Calculated properties

interstitial-type O defect near the boundary of non-crystalline SiO2 on non-crystalline InGaZnO4, 3.2 Å into the amorphous InGaZnO4 from interface 2, bonded to 2 In + 1 O at charge +1, bonded to 3 In + 1 Zn at charge -2
functional: TASK
remark: one site in one model; the glass itself may hold the carrier; includes a wider rearrangement of the stack; the same calculation in HSE06 missed its lab check
E_t − E_v (+1/0), a-InGaZnO4: 0.48 eV

oxygen vacancy with incorporated sulfur near the interface between amorphous Al2O3 and the amorphous InGaZnO4 beneath it, 0.6 angstroms inside the Al2O3 (amorphous) from interface 1
functional: HISS
remark: one site in one model; a metastable level in HSE06; the passivant doesn't stay bonded at the defect; includes a wider rearrangement of the stack; its depth differs with its charge; the same calculation in HSE06 missed its lab check
E_t − E_v (+4/+3), a-InGaZnO4: 2.99 eV